First-principles data

At the HSE06 level, Y2Zn (#140) (remark: doubtful: it includes the strain energy of another functional's geometry) shows a formation energy of -0.19 eV/atom.
According to OFR2, ZrTi2PdO (I4/mcm) (remark: doubtful: it includes the strain energy of another functional's geometry) has a formation energy of -1.40 eV/atom.
At the r2SCAN+SOC level, YPtInAl4 (#123) shows a formation energy of -0.65 eV/atom.
At the HSE06 level, ScIn2AlO6 (C2/m) shows a formation energy of -2.45 eV/atom.
According to PBEsol, In2Al2AsP3 (P3m1) has a formation energy of -0.33 eV/atom.
At the PBEsol level, TaSi4C5 (#156) shows a formation energy of -0.09 eV/atom.
According to PBEsol, HgMgSe2 (#156) has a formation energy of -0.70 eV/atom.
At the PBEsol level, Cu2AuSn2 (#156) shows a formation energy of -0.01 eV/atom.
At the MACE-MPA-0 (machine-learned potential) level, Hf2RhCu3 (#99) shows a formation energy of -0.37 eV/atom.
At the MACE-MPA-0 (machine-learned potential) level, W2RhCuAl8 (#149) shows a formation energy of -0.19 eV/atom.
According to OFR2, V2CO (#160) has a formation energy of -1.26 eV/atom.
According to PBEsol, Zn4S3Te (I-42m) has a formation energy of -0.69 eV/atom.
At the r2SCAN+SOC level, In2Ga3BAs6 (#25) shows a formation energy of -0.23 eV/atom.
At the rVV10 level, AgScSnO4 (I-4) shows a formation energy of -1.86 eV/atom.
In experiments on BeLi2Cl4 (phase not stated), the formation enthalpy is -1320 kJ/mol (298 K). According to r2SCAN+SOC, BeLi2Cl4 (#121) has a formation energy of -1.90 eV/atom.
At the BEEF-vdW level, BAl3P3As (Pmm2) shows a formation energy of -0.34 eV/atom.